First-principles data

With r2SCAN meta-GGA, we obtain for HfRuPdGa (space group I4̄m2, tetragonal) an a-axis lattice constant of 4.227 Å and a cell length c of 6.979 Å.
With r2SCAN meta-GGA, we obtain for Ti2Ta3Si4 (space group P21/c) an a-axis lattice constant of 6.732 Å, a unit-cell parameter b of 6.754 Å, a cell length c of 6.538 Å, a density of 8.890 g/cc, an average nearest-neighbour interatomic distance of 2.520 Å and a lattice angle β of the conventional cell of 109.3 degrees.
With r2SCAN meta-GGA, we obtain for Sc₄IrZn₃ (space group P4/mmm, tetragonal) an a-axis lattice constant of 4.648 Å and a cell length c of 6.617 Å.
Calculations on a bismuth dopant on a germanium site (site 1 of 2) in hexagonal Pd₂Ge (11.1% Bi substitution) with r2SCAN meta-GGA yield an a-axis lattice constant of 6.853 Å, a cell length c of 3.437 Å, a ⟨d_NN⟩ (dopant site, 9-fold coordination) of 2.707 Å and a volumetric strain based on volume per atom of 3.289 %.
With r2SCAN meta-GGA, we obtain for a silver dopant on a platinum site in La₂PtCu₃ (space group Fmmm, orthorhombic) (site fraction 1/6) an a-axis lattice constant of 7.777 Å, a unit-cell parameter b of 8.701 Å, a cell length c of 15.03 Å, a ⟨d_NN⟩ (dopant site, 3-fold coordination) of 2.600 Å and a volumetric strain based on volume per atom of 0.563 %.
With r2SCAN meta-GGA, we obtain for Y₄CNS₂ (space group P3̄m1, trigonal) an a-axis lattice constant of 3.661 Å and a cell length c of 12.76 Å.
With DFT (PBEsol), we obtain for a thin (100)-oriented layer of CaNi₂Ga₂ (film thickness ~8 Å) an a-axis lattice constant of 4.120 Å, a unit-cell parameter b of 9.525 Å, an average nearest-neighbour interatomic distance of 2.436 Å and a thickness between the outermost atoms of 6.345 Å.
Calculations on Ti substituting for Sb in Cs2SbSnH (space group P-1) (1 in 6) with DFT (PBEsol) yield an a-axis lattice constant of 4.635 Å, a unit-cell parameter b of 7.303 Å, a cell length c of 11.41 Å, a ⟨d_NN⟩ (dopant site, 2-fold coordination) of 2.759 Å and a volumetric strain based on volume per atom of 1.338 %.
With DFT (PBEsol), we obtain for CoPtPdNi (space group I4̄m2, tetragonal) an a-axis lattice constant of 3.761 Å and a cell length c of 7.220 Å.
Calculations on a lanthanum dopant on a scandium site in ScMn₂Ga₄ (space group I4/mmm, tetragonal) (site fraction 1/4) with DFT (PBEsol) yield an a-axis lattice constant of 6.402 Å, a cell length c of 5.148 Å, a ⟨d_NN⟩ (dopant site, 4-fold coordination) of 2.846 Å and a volumetric strain based on volume per atom of 3.476 %.
Calculations on Cs2FeNiC6N6 (space group Fm-3m) with r2SCAN meta-GGA yield an a-axis lattice constant of 10.21 Å.
Calculations on a nitrogen dopant on an oxygen site in SrRuOsO₆ (space group P312, trigonal) (2.78% N substitution) with r2SCAN meta-GGA (remark: doubtful) yield an a-axis lattice constant of 5.257 Å, a cell length c of 5.224 Å, a ⟨d_NN⟩ (dopant site, 2-fold coordination) of 1.834 Å and a volumetric strain based on volume per atom of 0.017 %.
Calculations on BaMgCuAs₂ (space group I4̄m2, tetragonal) with r2SCAN meta-GGA yield an a-axis lattice constant of 4.217 Å, a cell length c of 12.97 Å, a density of 5.400 g/cc, an average nearest-neighbour interatomic distance of 2.753 Å and a closest atom–atom distance of 2.575 Å.
With DFT (PBEsol), we obtain for hexagonal Pt₂Si an a-axis lattice constant of 6.488 Å and a cell length c of 3.547 Å. In experiments on it, a = 6.525, c = 3.603 Å (C22).
Calculations on Mo₂Rh₂Pt₅ (space group C2/m, monoclinic) with r2SCAN meta-GGA yield an a-axis lattice constant of 8.738 Å, a unit-cell parameter b of 3.910 Å, a cell length c of 8.246 Å, a density of 17.06 g/cc, an average nearest-neighbour interatomic distance of 2.713 Å and a lattice angle β of the conventional cell of 108.4 degrees.
Calculations on a bismuth dopant on a tin site in AgSn₂Sb (space group R3̄m, rhombohedral) (site fraction 1/14) with r2SCAN meta-GGA yield an a-axis lattice constant of 4.237 Å, a cell length c of 20.33 Å, a ⟨d_NN⟩ (dopant site, 6-fold coordination) of 3.055 Å and a volumetric strain based on volume per atom of 0.644 %.
With r2SCAN meta-GGA, we obtain for NbAuAl (space group I4mm, tetragonal) an a-axis lattice constant of 2.994 Å, a cell length c of 11.08 Å, a density of 10.59 g/cc, an average nearest-neighbour interatomic distance of 2.724 Å and a closest atom–atom distance of 2.675 Å.
Calculations on a hafnium dopant on a tantalum site in TaPt₂Pd (space group Pmmn, orthorhombic) (site fraction 1/8) with r2SCAN meta-GGA yield an a-axis lattice constant of 4.574 Å, a unit-cell parameter b of 5.563 Å, a cell length c of 4.877 Å, a ⟨d_NN⟩ (dopant site, 12-fold coordination) of 2.820 Å and a volumetric strain based on volume per atom of 0.512 %.
With r2SCAN meta-GGA, we obtain for Hf2NiCu3Al2 (space group P3m1) an a-axis lattice constant of 4.153 Å and a cell length c of 7.907 Å.
Calculations on KCN (space group Cc, monoclinic) with DFT (PBEsol) yield an a-axis lattice constant of 7.345 Å, a unit-cell parameter b of 4.370 Å, a cell length c of 8.838 Å, a density of 1.607 g/cc, an average nearest-neighbour interatomic distance of 1.723 Å and a lattice angle β of the conventional cell of 108.4 degrees. Experimentally, KCN (Fm-3m) has a density of 1.553 g/cm³.
With r2SCAN meta-GGA, we obtain for HgGaAlTe₄ (space group I4̄, tetragonal) an a-axis lattice constant of 6.213 Å and a cell length c of 11.93 Å.
With r2SCAN meta-GGA, we obtain for Sc₆ZnAl₅ (space group Cmmm, orthorhombic) an a-axis lattice constant of 4.752 Å, a unit-cell parameter b of 14.26 Å, a cell length c of 6.753 Å, a density of 3.411 g/cc, an average nearest-neighbour interatomic distance of 2.897 Å and a closest atom–atom distance of 2.883 Å.
Calculations on a lithium dopant on a silicon site in stishovite (SiO₂) (site fraction 1/8) with r2SCAN meta-GGA yield an a-axis lattice constant of 4.214 Å, a cell length c of 2.694 Å, a ⟨d_NN⟩ (dopant site, 6-fold coordination) of 1.907 Å and a volumetric strain based on volume per atom of 2.291 %.
With r2SCAN meta-GGA, we obtain for a titanium dopant on a molybdenum site in V₃W₃Mo (space group P1̄, triclinic) (site fraction 1/4) an a-axis lattice constant of 5.133 Å, a unit-cell parameter b of 6.721 Å, a cell length c of 6.727 Å, a ⟨d_NN⟩ (dopant site, 8-fold coordination) of 2.703 Å and a volumetric strain based on volume per atom of 0.171 %.